First-principles data

We ran r2SCAN+rVV10 on Sn4 cluster adsorbed on clean TaC(100) (lowest heaped or upright form) and found that its shortest Sn-Sn bond length in the cluster is 2.87 angstrom, its shortest distance to a surface C atom is 2.28 angstrom, its net Bader charge of the cluster is 0.20 e, its sum of the Hirshfeld spin moments of the cluster atoms is 0.0 μB and its adhesion energy relative to the free cluster frozen in its supported geometry (positive = bound) is 7.19 eV.